formula, space group, system, theory, remark, result
CoCu3Al5, I-4m2, "(100) face, d_slab = 6.0 Å", r2SCAN, doubtful, workfunction 4.29 eV
Ti4V2C3N3, P3m1, -, WC, -, electronic density of states near the Fermi level (within about 0.4 eV) 0.440 states/eV per atom